DFT results

reactant complex of the gas-phase protolysis Rh(C2H4)2Cp + CH3C(O)OH → Rh(CH3C(O)O)(C2H4)2 + CpH, singlet by PW6B95-D3(BJ)//ωB97X-D3(BJ) (remark: not checked against measurements) → enthalpy minus the summed enthalpies of the isolated reactants, all at 298 K -33.5 kJ/mol
MoOCl3···N2H4 precursor complex on the gas-phase protolysis pathway to MoO(NH2NH)Cl2 + HCl, doublet by PW6B95-D3(BJ)//ωB97X-D3(BJ) (remark: not checked against measurements) → enthalpy minus the summed enthalpies of the isolated reactants, all at 298 K -131.0 kJ/mol
product complex of the gas-phase reaction CoCp(CO)2 + SiH(OSiH3)3 → CoH(CO)2 + Si(OSiH3)3(cyclo[CHCHCHCHCH]), singlet; second reactant: a molecular model of a hydride; surface modeled: silica by r²SCAN-D4//ωB97X-D3(BJ) (remark: not checked against measurements) → enthalpy minus the summed enthalpies of the isolated reactants, all at 298 K 58.5 kJ/mol
reactant-complex minimum on the gas-phase potential energy surface for the protolysis AlH(CH3)2 + CH3CH(CH3)OH → Al(CH3CH(CH3)O)(CH3)2 + H2, singlet by r²SCAN-D4//ωB97X-D3(BJ) (remark: not checked against measurements) → enthalpy minus the summed enthalpies of the isolated reactants, all at 298 K -91.5 kJ/mol
intermediate of the gas-phase ligand exchange Mo(N(CH3)2)4 + SiH2I2 → Mo(N(CH3)2)3I + SiH2IN(CH3)2, singlet, with both the old and the new bonds by PBE0-D3(BJ)//ωB97X-D3(BJ) (ωB97X-V for some structures) (remark: not checked against measurements) → enthalpy minus the summed enthalpies of the isolated reactants, all at 298 K -5.6 kJ/mol
reactant complex of the gas-phase ligand exchange MoO2(acac)2 + SiH2Cl2 → MoO2(acac)Cl + SiH2ClOC(CH3)(CHC(CH3)(O)), singlet; acac: acetylacetonate by PBE0-D3(BJ)//ωB97X-D3(BJ) (remark: not checked against measurements) → enthalpy minus the summed enthalpies of the isolated reactants, all at 298 K -27.7 kJ/mol
reactant complex of the gas-phase protolysis NbH3Cp2 + HCl → NbH3CpCl + CpH, singlet by ωB97M-V//ωB97X-D3(BJ) (remark: not checked against measurements) → enthalpy minus the summed enthalpies of the isolated reactants, all at 298 K -27.1 kJ/mol
intermediate in the gas-phase exchange of ligands between ZrF4 and BCl3 to give ZrClF3 and BCl2F, singlet, with both the old and the new bonds by PW6B95-D3(BJ)//ωB97X-D3(BJ) (remark: not checked against measurements) → enthalpy minus the summed enthalpies of the isolated reactants, all at 298 K -48.3 kJ/mol
the reactant complex of the gas-phase protolysis HfI4 + CH3CH2OH → Hf(CH3CH2O)I3 + HI, singlet by r²SCAN-D4//ωB97X-D3(BJ) (remark: not checked against measurements) → enthalpy minus the summed enthalpies of the isolated reactants, all at 298 K -73.5 kJ/mol
Rh(CH3)(CO)2···Ga(CH3)2Cl product complex formed by gas-phase ligand exchange between RhCl(CO)2 and Ga(CH3)3, singlet by ωB97M-V//ωB97X-D3(BJ) (remark: not checked against measurements) → enthalpy minus the summed enthalpies of the isolated reactants, all at 298 K -144.2 kJ/mol
product complex of the gas-phase oxygen transfer WCp2 + N2O → WOCp2 + N2, triplet by r²SCAN-D4//ωB97X-D3(BJ) (remark: not checked against measurements; strong spin-orbit coupling is left out) → enthalpy minus the summed enthalpies of the isolated reactants, all at 298 K -268.8 kJ/mol
MoOClF3···TiCl3F product complex formed by gas-phase ligand exchange between MoOF4 and TiCl4, singlet by r²SCAN-D4//ωB97X-D3(BJ) (remark: not checked against measurements) → enthalpy minus the summed enthalpies of the isolated reactants, all at 298 K -43.8 kJ/mol